DFT results

a film of Sr (0001) (P6$_{3}$/mmc) on Cu (100) (Fm$\bar{3}$m), lattice match 4 was studied in r²SCAN+rVV10, where its work of interfacial separation equals 1.89 J/m^2, its shortest interfacial contact distance equals 2.78 Å and its CPD equals -1.82 eV.
a film of V$_{3}$Sb (100) (Pm$\bar{3}$n) on V$_{3}$Sn (100) (Pm$\bar{3}$n) was studied in r²SCAN+rVV10, where its work of interfacial separation equals 4.95 J/m^2, its shortest interfacial contact distance equals 2.46 Å and its CPD equals -0.789 eV.
Within DFT-r2SCAN, TiGe2 on InGaAs2(110) is found to have an interface energy of 0.838 J/m^2.
Within r²SCAN+rVV10, Hf$_{5}$N$_{4}$ (I4/m, #87) (partner: Zn(0001), face: (0 0 1)) is found to have an interfacial adhesion work W$_{adh}$ with Zn(0001) at the r²SCAN+rVV10 level of 1.83 J/m^2, a r2SCAN+rVV10 wetting ratio with Zn(0001) of 1.54 and an excess energy per unit area of the interface with zinc (0001) at the r²SCAN+rVV10 level of 0.68 J/m^2.